Computed values

Within PBE0-D3(BJ), gaseous [Sn(OtBu)2]2 is found to have a shortest Sn-O bond length (center to ligand) of 2.014 Å, a maximum centre–ligand Sn–O bond distance of 2.160 Å, an intrinsic atomic orbital partial charge on the central tin of 0.89 e, a q_Bader(Sn), central atom of 1.36 e and a central atom–central atom distance of 3.465 Å.